First-principles data

compound & space group & case & theory & remark & result \\
\hline
Cu$_2$GeSe$_3$ & Fdd2 & 4 GPa & PBEsol & - & first-shell Se bond distance (max.) 2.466 Å; relative volume change -4.909 % \\
ordered ZnS$_{0.25}$Se$_{0.5}$Te$_{0.25}$ & Pmm2 & 1 GPa & PBEsol & - & first-shell Se bond distance (max.) 2.448 Å; relative volume change -1.514 % \\
Ge6Se5Te & C2/m & -3% uniaxial strain along [100] & r²SCAN & - & first-shell Se bond distance (max.) 3.268 Å; average lateral strain 0.937 % \\
S$_2$Se$_2$SnV & Pm & +1.5% isotropic strain within the (100) plane & rev-vdW-DF2 & - & first-shell Se bond distance (max.) 2.698 Å; relative change in the (100) interplanar spacing -1.613 % \\
Ga$_2$Se$_2$Te & P1 & +1.2% isotropic strain within the (001) plane & r²SCAN & - & first-shell Se bond distance (max.) 2.494 Å; relative change in the (001) interplanar spacing -0.340 % \\
ordered SnS$_{0.75}$Se$_{0.25}$ & Amm2 & - & r2SCAN+rVV10 & - & first-shell Se bond distance (max.) 2.968 Å \\
beta-SeSn & Cmcm & uniaxial [001] strain of +1% & r2SCAN+rVV10 & - & first-shell Se bond distance (max.) 3.016 Å; average lateral strain -0.260 % \\
SrSn2Se3 & Immm & +1.2% uniaxial strain along [010] & HSE06 & - & first-shell Se bond distance (max.) 3.106 Å; average lateral strain -0.119 % \\
Se$_3$V$_2$ & C2/m & uniaxial [010] strain of +1.6% & r2SCAN+D3(BJ) & - & first-shell Se bond distance (max.) 2.567 Å; average lateral strain -0.309 % \\
SSeTeZn$_3$ & Imm2 & uniaxial [010] strain of -3% & r²SCAN & - & first-shell Se bond distance (max.) 2.460 Å; average lateral strain 0.868 % \\
ordered ZrPtSe$_{2.5}$Te$_{1.5}$ & Pm & uniaxial [100] strain of -0.8% & r2SCAN+rVV10 & - & first-shell Se bond distance (max.) 2.799 Å; average lateral strain 0.195 % \\
Ag$_2$CdSe$_2$SiTe$_2$ & Fmm2 & -1% isotropic strain within the (001) plane & HSE06 & - & first-shell Se bond distance (max.) 2.746 Å; relative change in the (001) interplanar spacing 1.332 % \\
ordered Hf$_{0.6}$Ti$_{0.4}$SSe & Cm & -1% isotropic strain within the (010) plane & r2SCAN+D3(BJ) & - & first-shell Se bond distance (max.) 2.693 Å; relative change in the (010) interplanar spacing 0.263 % \\
O$_3$Se & Cmcm & - & HSE06+D3 & - & first-shell Se bond distance (max.) 1.597 Å \\
SeOCl2 & P21/m & at 1 GPa & r2SCAN+D3(BJ) & - & first-shell Se bond distance (max.) 1.610 Å; relative volume change -7.402 % \\
CdCu$_2$GeSe$_2$Te$_2$ & C2 & -0.8% isotropic strain within the (010) plane & HSE06 & - & first-shell Se bond distance (max.) 2.680 Å; relative change in the (010) interplanar spacing 0.955 % \\
SbSe$_3$Te & P2$_1$/m & 3 GPa & r²SCAN & doubtful: the cell's symmetry or starting geometry may have kept it from a lower structure & first-shell Se bond distance (max.) 2.993 Å; relative volume change -9.952 % \\
Ta2Se3 & P21/m & +0.5% uniaxial strain along [100] & r²SCAN & - & first-shell Se bond distance (max.) 3.100 Å \\
HfSeTaTe$_3$ & Pm & -1% isotropic strain within the (001) plane & r2SCAN+rVV10 & - & first-shell Se bond distance (max.) 2.635 Å; relative change in the (001) interplanar spacing 0.597 % \\
Cd$_3$PbSeTe$_3$ & Pmm2 & -0.5% isotropic strain within the (001) plane & HSE06 & - & first-shell Se bond distance (max.) 2.929 Å; relative change in the (001) interplanar spacing 0.691 % \\
HfS$_{12}$Se$_4$TaW$_6$ & Imm2 & 1 GPa & r2SCAN+D3(BJ) & - & first-shell Se bond distance (max.) 2.593 Å; relative volume change -2.087 % \\
BiSbSe$_2$Te$_2$ & Cm & 1.5 GPa & PBEsol & doubtful: the cells may differ in a second way, such as a distortion that only some of them made, so their differences needn't come from the stated change & first-shell Se bond distance (max.) 2.899 Å; relative volume change -13.29 % \\
Re$_3$S$_6$Se$_4$W$_2$ & Cm & 2 GPa & r2SCAN+D3(BJ) & - & first-shell Se bond distance (max.) 2.586 Å; relative volume change -3.777 % \\
GaSbSe & Cm & 1 GPa & r2SCAN+rVV10 & - & first-shell Se bond distance (max.) 2.478 Å; relative volume change -3.719 % \\